monoclinic AgNiCoSb$_4$ (space group C2/m) by r2SCAN -> unit-cell parameter a 18.69 angstrom, unit cell dimension b 4.229 angstrom, cell length c 7.350 angstrom, mass density 8.215 g/cm³, average nearest-neighbor distance 2.641 angstrom, β (conventional cell) 97.31 degrees
monoclinic TiSi$_2$O$_6$ (space group C2), +3.6% uniaxial strain parallel to [010] by r2SCAN -> unit-cell parameter a 9.272 angstrom, unit cell dimension b 5.087 angstrom, cell length c 5.655 angstrom, mass density 2.490 g/cm³, average nearest-neighbor distance 1.641 angstrom, shortest O–neighbor distance in the first coordination shell 1.619 angstrom